Nb3Ti2Mo2 (R-3m, No. 166) / PET-OMat-S (machine-learned potential) / K_0 163 GPa
TiNiAl6 (C2), -2.4% uniaxial strain along [100] / HSE06 / electronic density of states near the Fermi level (within about 0.4 eV) 0.283 states/eV per atom / strain energy 4.375 meV atom⁻¹ / uniaxial tensile stress (negative in compression) -4.075 GPa
CCl3F3Ge (C2/m, No. 12), in the CCl3F3Si lattice / B3PW91 / computed minimum direct energy gap 6.705 eV
Co2TiSi2 (I4/mmm, No. 139), in the Co2HfSi2 lattice / HSE06 / computed VBM–CBM gap 0.00 eV
Pt5Cu (P4/mmm, No. 123) / r2SCAN / mass density 19.53 g/cc / average nearest-neighbour interatomic distance 2.706 angstrom / lattice parameter a 2.770 angstrom / unit-cell edge length c 11.51 angstrom / shortest interatomic distance involving Pt 2.642 angstrom
niobium (Nb) (Fm-3m, No. 225) / PBEsol / electronic density of states near the Fermi level (within about 0.2 eV) 1.473 states/eV per atom / mean carrier speed at the Fermi energy 5.223 10⁵ m/s
Fe2InSi (P4/mmm, No. 123), in the Fe2AlSi lattice / PBEsol / average nearest-neighbour interatomic distance 2.360 angstrom / In-site bond length averaged over the 14 nearest neighbours 2.633 angstrom
Zr6CSb (R-3, No. 148) / MS-B86bl / electronic density of states near the Fermi level (within about 0.2 eV) 0.642 states/eV per atom
antimony sulfobromide (SbSBr) (P3m1, No. 156) / HSE06+BSE / median of the energy distribution of optical transitions 3.666 eV
MnIr2 (C2/m, No. 12) / r2SCAN (remark: not the ground state; doubtful) / K_0 358 GPa
Sb2S7 (P-1, No. 2) / rev-vdW-DF2 / CBM effective mass 0.63 m₀
SrAu2Ga2 (P4/nmm, No. 129), at 1 GPa / PBEsol / electronic density of states near the Fermi level (within about 0.2 eV) 0.436 states/eV per atom